Relaxed structures from a DFT study of a Si vacancy near the interface of HfO2/SiO2 on Si0.75Ge0.25(001) strained to Si

They can include metastable forms and reference structures, such as a clean host or a free molecule. Learned potentials proposed many of the starting structures, and made any amorphous part.

A periodic cell (Ge44H8Hf66O260Si199, charge -1, net moment 1 μB), relaxed in HSE06:
577
Lattice="10.8885 10.8885 0 -10.8885 10.8885 0 1.0626 -0.3853 38.1647" pbc="T T T"
O -2.579 8.128 0.135
O -8.056 13.646 0.091
O 2.837 13.647 0.086
O -2.58 19.02 0.14
Si -1.42 9.265 0.213
Si -6.855 14.742 0.24
Si 4.038 14.744 0.235
Si -1.419 20.155 0.215
Si 1.587 1.741 0.341
Si 1.989 7.059 0.303
Si -6.829 9.386 0.291
Si 4.058 9.386 0.288
Si 1.592 12.63 0.338
Si 1.992 17.949 0.303
Si -3.69 6.981 0.409
Si -3.689 17.872 0.414
Si -1.764 3.56 0.498
Si -3.404 12.682 0.512
Si 7.486 12.683 0.505
Si -1.764 14.448 0.506
Si 0.236 8.136 1.511
Si 0.239 19.026 1.512
Si 3.049 5.499 1.648
Ge -5.309 8.178 1.638
Ge 5.577 8.182 1.64
Ge -8.073 10.94 1.555
Si -2.39 10.928 1.648
Ge 2.819 10.941 1.553
Si 8.496 10.933 1.647
Si -5.226 13.659 1.628
Si 5.665 13.659 1.621
Si 3.056 16.387 1.645
Ge -2.595 5.382 1.737
Ge -2.594 16.273 1.744
Ge 0.051 2.755 1.771
Ge 0.057 13.641 1.77
Si -6.608 12.255 2.944
Si 4.286 12.259 2.94
Ge 1.535 4.212 3.007
Si -1.089 6.78 2.957
Si -9.384 9.523 2.98
Si 1.505 9.524 2.975
Ge -3.886 9.606 2.982
Ge 7.001 9.614 2.983
Ge 1.543 15.099 3.003
Si -1.085 17.673 2.961
Si -3.988 4.093 3.137
Si -6.563 6.798 3.112
Si 4.319 6.803 3.111
Si -3.989 14.983 3.142
Si -1.14 1.293 3.179
Si -1.132 12.176 3.175
Ge -2.497 8.142 4.348
Ge -2.496 19.042 4.347
Si -2.563 2.718 4.431
Si 0.175 5.507 4.444
Si -7.989 8.196 4.369
Si 2.894 8.202 4.371
Si -5.293 10.925 4.38
Si 5.595 10.934 4.383
Ge -7.974 13.618 4.357
Si -2.555 13.599 4.422
Ge 2.924 13.618 4.357
Si 0.185 16.393 4.439
Si -5.249 5.467 4.52
Si 5.631 5.474 4.517
Si -10.649 10.845 4.474
Si 0.247 10.84 4.474
Si 1.542 6.859 5.749
Si -3.928 12.253 5.744
Si 1.567 1.367 5.805
Si -1.181 4.099 5.788
Si 4.239 4.103 5.777
Si -3.86 6.819 5.832
Si 7.025 6.83 5.82
Si -6.621 9.543 5.768
Si -1.161 9.509 5.764
Si 9.724 9.521 5.771
Si 4.264 9.554 5.768
Si 1.579 12.253 5.802
Si 6.954 12.263 5.758
Si -1.171 14.982 5.774
Si 4.247 14.989 5.785
Si 1.554 17.741 5.75
Ge 2.877 5.479 7.145
Ge -2.548 10.878 7.118
Ge 8.333 10.892 7.133
Ge -5.291 13.606 7.133
Si 0.2 13.619 7.148
Si 0.185 2.735 7.16
Si -2.495 5.472 7.2
Si -5.25 8.185 7.163
Ge 0.163 8.153 7.178
Si 5.637 8.201 7.154
Si -7.944 10.927 7.161
Si 2.946 10.93 7.178
Ge 5.587 13.604 7.163
Si -2.498 16.357 7.163
Ge 2.893 16.365 7.156
Ge 0.168 19.04 7.162
Si -1.173 1.368 8.522
Si 1.518 4.109 8.54
Si -6.595 6.818 8.544
Si 4.292 6.82 8.511
Si -3.899 9.529 8.546
Ge -9.341 9.57 8.543
Si -1.163 12.247 8.491
Ge -3.907 15.004 8.529
Si 1.528 14.992 8.539
Ge -3.915 4.115 8.562
Si -1.174 6.811 8.622
Si 6.983 9.538 8.556
Ge 1.544 9.574 8.557
Si -6.616 12.257 8.567
Si 4.263 12.256 8.61
Si -1.18 17.69 8.578
Si 2.932 2.798 9.877
Si 5.599 5.479 9.902
Ge 2.945 8.163 9.944
Si 8.338 8.178 9.919
Si -5.216 10.913 9.905
Si 0.119 10.906 9.916
Si 5.664 10.903 9.949
Si 11.013 10.893 9.909
Ge -2.53 13.567 9.91
Si 2.904 13.68 9.923
Si 0.191 16.338 9.924
Si -5.288 5.472 9.955
Si 0.21 5.456 9.966
Ge -7.952 8.175 9.962
Si -2.549 8.206 9.957
Ge 8.336 13.57 9.966
Si 1.544 1.399 11.109
Si 6.989 6.789 11.234
Si 1.494 12.299 11.17
Si -1.226 15.026 11.228
Si -1.204 4.119 11.273
Si 4.318 4.096 11.316
Si -3.933 6.842 11.281
Si 4.342 9.535 11.293
Si 9.667 9.536 11.333
Si -6.531 9.571 11.273
Si 1.519 17.698 11.327
Si 1.584 6.8 11.361
Si -1.222 9.583 11.374
Si -3.924 12.247 11.351
Si 6.978 12.205 11.424
Si 4.273 15.006 11.368
Ge 0.159 2.666 12.518
Ge -7.927 11.021 12.498
Ge 2.914 10.975 12.505
Ge 0.093 13.595 12.558
Ge -2.78 16.134 12.643
Ge -2.585 5.479 12.678
Si 3.037 5.508 12.716
Ge 5.671 8.127 12.701
Ge -5.226 8.207 12.749
Si 0.186 8.19 12.669
Si -5.102 13.748 12.703
Si 2.941 16.439 12.711
Si 0.125 19.04 12.682
Si 8.316 10.816 12.825
Si -2.596 10.934 12.808
Si 5.625 13.611 12.768
Si -9.289 9.597 13.827
Ge 1.56 4.077 13.859
Si 1.588 9.603 13.895
Ge 1.513 14.997 13.898
Si -1.332 17.643 13.945
Si 9.75 12.218 14.031
Si -6.531 12.308 13.994
Si -1.175 6.858 14.055
Si 4.246 12.201 14.07
Si -1.326 12.421 14.112
Si 6.952 14.998 14.147
Si 4.435 6.75 14.23
Si -6.688 6.942 14.188
Ge 6.994 9.408 14.342
Ge -3.881 9.552 14.342
Si 0.542 0.213 15.242
Si 2.67 2.506 15.18
Si 0.007 5.216 15.19
Si 2.598 13.401 15.216
Si -0.055 16.173 15.189
Si -2.197 2.976 15.291
Si 3.269 8.692 15.323
Si -7.682 8.818 15.328
Si 0.431 11.144 15.296
Si -5.07 5.776 15.435
Si 5.035 10.377 15.36
Si -5.873 10.476 15.351
Si -2.426 14.177 15.444
O -3.726 15.218 15.4
Si 6.354 5.776 15.56
Si 8.056 7.561 15.587
Si -2.66 7.845 15.614
O 1.613 1.365 15.689
O 1.493 12.31 15.719
O -1.092 4.107 15.759
O -1.124 15.088 15.85
O -3.846 6.762 15.875
H 0.757 5.827 16.308
H 0.692 16.866 16.264
O 3.092 3.306 16.534
O 8.172 13.093 16.64
O 3.063 14.167 16.572
O 0.281 10.281 16.698
O -2.781 13.19 16.699
O 0.241 21.201 16.653
O 2.459 8.65 16.794
H 5.278 10.796 16.772
H -5.634 10.891 16.764
O 2.408 19.592 16.799
O 5.126 16.288 16.866
O 5.513 5.638 16.972
O -2.009 8.067 17.117
O -2.19 18.713 17.118
Si 1.267 9.38 17.639
Si 1.195 20.308 17.627
Si 2.633 3.442 18.071
Si 7.884 13.609 18.14
Si 2.608 14.255 18.113
O 6.498 14.441 18.062
O 1.102 4.023 18.204
O -0.84 5.925 18.171
Si -3.027 13.622 18.231
O 1.092 14.859 18.247
O -0.803 16.785 18.231
Si 5.398 4.762 18.314
Si -1.101 7.512 18.346
O 0.321 8.274 18.349
O -4.409 14.458 18.281
Si 5.328 15.533 18.266
Si -1.173 18.352 18.337
O 0.198 19.213 18.287
O -1.634 3.475 18.617
O 3.856 4.355 18.664
O -1.638 14.344 18.71
Si -0.361 4.498 18.784
O -9.004 10.334 18.784
O 1.961 10.264 18.81
O 2.686 12.785 18.752
O -8.176 12.878 18.765
O 3.847 15.086 18.779
Si -0.352 15.356 18.843
O -3.382 12.34 19.119
O 7.492 12.395 19.112
O -4.944 5.567 19.451
O 5.932 5.665 19.547
Si -8.833 11.7 19.641
Si 2.062 11.631 19.669
O -1.861 7.754 19.791
O -1.902 18.616 19.8
O 0.565 1.337 20.044
O 0.56 12.14 20.049
O -4.213 10.054 20.144
O 6.688 10.075 20.134
O -0.157 4.705 20.366
Si -3.343 11.41 20.418
Si 7.55 11.439 20.398
O -0.126 15.578 20.419
O -1.756 11.116 20.647
O 9.144 11.151 20.602
Si -4.506 5.177 20.96
O 2.919 11.448 21.023
O -7.975 11.473 20.99
Si -4.503 16.082 21.022
Si -0.486 1.045 21.206
O -3.063 4.527 21.244
Si -0.489 11.905 21.226
O -3.062 15.421 21.277
Si -1.687 7.982 21.386
Hf 6.014 8.789 21.449
Si -1.695 18.861 21.389
Hf -4.889 8.778 21.46
O -5.607 15.036 21.621
O 5.278 15.045 21.6
O -4.512 6.646 21.669
O 6.378 6.652 21.75
O 3.258 5.758 21.841
O -0.528 8.934 21.795
O -3.82 12.087 21.796
O 7.081 12.096 21.79
O 3.245 16.642 21.837
O -0.533 19.823 21.773
Hf -1.168 4.464 21.971
O -6.736 8.221 22.044
Hf -1.169 15.342 22.002
O -0.856 2.411 22.071
O 4.173 8.224 22.067
O -0.851 13.285 22.074
O -1.569 6.565 22.228
O -3.035 8.544 22.207
O 7.856 8.555 22.214
O 2.846 3.15 22.326
O 1.573 7.706 22.314
O 2.851 14.031 22.334
O -1.569 17.456 22.25
O 1.56 18.591 22.312
Si 3.886 4.365 22.366
Si 3.886 15.252 22.357
O 0.176 0.279 22.476
Si 3.03 7.187 22.542
O 0.182 11.161 22.502
Si 3.018 18.072 22.535
O -5.473 10.247 22.736
O 5.439 10.241 22.735
Hf -7.763 11.921 22.899
Hf 3.128 11.919 22.928
O 0.39 4.803 23.309
Hf 0.71 9.231 23.297
O 0.389 15.69 23.329
Hf 0.7 20.121 23.282
O -8.289 9.962 23.433
Hf -3.309 6.625 23.485
O 2.608 9.954 23.451
Hf -3.304 17.52 23.522
Hf -4.313 11.729 23.68
Hf 6.585 11.732 23.676
O -6.011 12.805 23.725
O 4.889 12.808 23.727
O 1.592 1.815 23.88
O 1.59 12.707 23.893
O 3.839 4.587 24.021
O -4.418 5.001 23.99
O 3.842 15.481 24.013
O -4.416 15.886 24.006
Hf -0.448 1.54 24.101
O -2.033 4.86 24.108
Hf -0.448 12.426 24.116
O -2.032 15.754 24.135
O 3.354 7.2 24.215
O -5.008 7.601 24.207
O -2.481 12.866 24.172
O 8.409 12.863 24.167
O 3.349 18.096 24.208
Hf 1.84 3.824 24.337
O 5.886 7.599 24.259
Hf -6.446 9.193 24.288
Hf 4.458 9.184 24.29
Hf 1.846 14.714 24.346
O 0.578 7.822 24.825
O 0.584 18.714 24.821
Hf -0.463 6.028 24.889
O -2.16 7.433 24.943
O -0.246 10.604 24.899
O 10.64 10.606 24.886
Hf -0.459 16.921 24.904
O -2.146 18.336 24.968
O -4.665 10.146 25.052
O 6.226 10.154 25.054
Hf 5.042 5.904 25.166
O -7.173 11.2 25.241
O 3.716 11.213 25.238
Hf -3.389 14.487 25.188
Hf 7.502 14.49 25.176
Hf 5.043 16.801 25.152
O 0.115 3.055 25.416
O 0.118 13.944 25.427
O 1.374 5.476 25.62
O 1.379 16.366 25.629
O -4.322 12.558 25.683
O 6.574 12.562 25.684
Hf -6.36 13.064 25.856
Hf 4.538 13.068 25.862
O 2.709 2.999 26.055
O 2.717 13.889 26.06
O -5.308 14.881 26.109
O 5.587 14.89 26.096
Hf 2.157 7.309 26.175
O -7.178 8.765 26.192
O 3.708 8.768 26.189
Hf 2.16 18.2 26.174
O -4.191 6.265 26.491
O 6.705 6.252 26.503
O 3.752 6.018 26.679
O -2.28 9.759 26.682
O 8.613 9.763 26.691
O 3.758 16.907 26.672
O -1.102 5.991 26.766
O -1.096 16.877 26.781
Hf -2.586 7.572 26.941
Hf 10.533 10.425 26.945
Hf -4.061 10.637 26.912
Hf 6.83 10.639 26.914
O 1.46 0.765 27.018
Hf 8.303 7.574 26.959
O 1.283 9.112 27.037
Hf -0.36 10.418 26.952
O 1.458 11.652 27.022
O 1.281 20.001 27.037
O -2.901 3.748 27.072
Hf -7.866 10.462 27.077
Hf 3.023 10.464 27.073
O -2.903 14.63 27.083
O -0.956 1.45 27.205
O -0.96 12.333 27.207
Hf 0.938 2.703 27.32
Hf 0.937 13.589 27.325
O -6.2 11.789 27.512
O 4.695 11.784 27.51
O -4.387 8.82 27.723
O 6.505 8.819 27.724
Hf -4.378 4.911 28.056
Hf -4.376 15.796 28.071
O 1.941 6.892 28.231
O -0.912 7.927 28.18
O 1.947 17.785 28.232
O -0.917 18.812 28.196
O -3.63 12.019 28.342
O 7.261 12.023 28.342
O -0.501 3.907 28.36
O -0.502 14.788 28.368
O 2.241 3.776 28.482
Hf -2.015 13.373 28.546
Hf 8.874 13.38 28.54
O 2.239 14.666 28.484
O 4.907 14.566 28.633
Hf 3.38 5.459 28.66
O -2.863 6.166 28.705
O -5.984 14.571 28.652
Hf 3.38 16.348 28.655
O -2.862 17.049 28.72
Hf -0.931 5.85 28.906
Hf -0.93 16.732 28.917
O -5.67 6.391 29.008
O 5.216 6.394 29.012
O -8.117 9.708 29.041
O 2.773 9.708 29.038
O -0.267 10.318 29.032
O 10.624 10.32 29.025
Hf 0.833 8.501 29.139
Hf 0.83 19.388 29.14
Hf -5.296 12.762 29.363
Hf 5.594 12.764 29.36
O 0.919 1.859 29.518
O 0.92 12.745 29.522
Hf -5.122 8.328 29.552
Hf 5.765 8.331 29.553
O -3.591 14.338 29.575
O 7.297 14.345 29.568
O -5.485 10.48 29.812
O 5.404 10.48 29.812
O -7.161 12.389 30.06
O 3.729 12.39 30.057
O 0.174 6.927 30.272
O 0.183 17.81 30.276
Hf 2.353 2.961 30.363
O -1.622 12.746 30.434
O 9.266 12.75 30.427
Hf 2.354 13.85 30.365
O 2.885 5.097 30.54
O -3.51 8.21 30.533
O 7.377 8.209 30.533
O 2.894 15.983 30.538
Hf -7.278 10.36 30.688
Hf 3.61 10.361 30.687
Hf 0.003 11.361 30.746
Hf 10.89 11.363 30.741
O -1.347 4.637 30.912
O -1.347 15.524 30.917
O 0.9 9.346 31.047
O 0.892 20.235 31.046
O -6.474 8.476 31.059
O 4.412 8.477 31.06
O -5.036 13.37 31.408
O 5.851 13.376 31.403
Hf -2.962 14.114 31.565
Hf 7.927 14.118 31.558
O 1.942 0.833 31.759
O 1.06 3.671 31.825
O 1.946 11.722 31.76
O 1.061 14.563 31.825
Si -0.308 4.481 32.127
Si -3.175 8.396 32.1
Si 7.713 8.396 32.099
Si -0.308 15.37 32.133
O 3.508 3.376 32.221
O -3.818 4.912 32.239
O 3.507 14.263 32.223
O -3.819 15.798 32.243
Hf 0.271 7.852 32.305
Hf 0.271 18.74 32.306
O 2.396 7.202 32.421
O -1.718 7.831 32.355
O -1.009 10.972 32.44
O 9.876 10.975 32.434
O 2.396 18.091 32.42
O -1.718 18.719 32.353
O -3.42 9.938 32.485
O 7.467 9.938 32.482
Hf 2.514 5.174 32.621
Hf 2.515 16.064 32.62
Si -6.062 13.474 32.675
Si 4.828 13.476 32.672
O 0.351 5.797 32.773
O -3.075 12.579 32.795
O 7.81 12.581 32.787
O 0.351 16.686 32.778
O -4.382 7.578 32.911
O 6.507 7.577 32.912
O -7.679 9.828 32.861
O 3.212 9.829 32.863
O -6.643 11.994 33.034
O 4.251 11.994 33.032
O 4.731 5.942 33.102
Hf -6.834 7.941 33.125
Hf 4.054 7.941 33.126
Si -2.476 11.122 33.092
Si 8.41 11.124 33.086
O 4.731 16.83 33.1
O -1.121 3.572 33.233
Si -4.511 5.929 33.248
Si -8.151 11.35 33.15
Si 2.742 11.351 33.151
O -1.12 14.46 33.237
Si 6.378 5.928 33.251
O -5.466 14.186 34.013
O 5.426 14.188 34.009
O 0.291 8.705 34.094
O 0.29 19.594 34.095
O 1.913 0.771 34.462
O 1.915 11.663 34.461
O 2.441 5.189 34.578
O 2.443 16.079 34.577
O -3.703 5.831 34.658
O -2.627 10.94 34.712
O 8.26 10.942 34.706
O -3.704 16.72 34.662
Si -0.91 3.416 34.894
Si -0.91 14.305 34.899
O 3.417 7.596 34.977
O 3.418 18.485 34.977
O 0.616 2.868 35.23
O 0.617 13.758 35.234
O -1.265 4.892 35.431
O -1.63 7.446 35.4
O -2.097 13.369 35.424
O 8.789 13.371 35.42
O -1.266 15.78 35.435
O -1.629 18.334 35.403
O 3.48 2.513 35.487
Si -0.137 8.123 35.528
O 3.481 13.405 35.484
Si -5.785 13.661 35.541
Si 5.105 13.664 35.538
Si -0.137 19.011 35.529
Si 1.948 1.939 35.597
Si -2.406 6.045 35.624
Si 2.439 6.437 35.602
Si 1.951 12.829 35.596
Si -2.407 16.934 35.628
Si 2.44 17.326 35.602
Si -3.088 12.111 35.724
Si 7.8 12.112 35.719
O -4.698 12.437 35.66
O 6.19 12.438 35.658
O 0.933 6.966 35.872
O 0.934 17.855 35.873
O -0.081 9.188 36.779
O -5.456 14.648 36.795
O 5.435 14.651 36.791
O -0.081 20.077 36.781
O 1.862 12.129 37.048
O 1.858 1.241 37.05
O 2.834 5.864 37.07
O -3.03 5.978 37.116
O 2.836 16.752 37.071
O -3.029 16.869 37.121
H -5.119 9.576 37.247
H 5.766 9.573 37.242
O -2.784 11.653 37.229
O 8.106 11.652 37.223
H -0.214 3.607 37.341
H -0.219 14.493 37.346
O -6.879 7.906 37.978
O 4.006 7.905 37.981
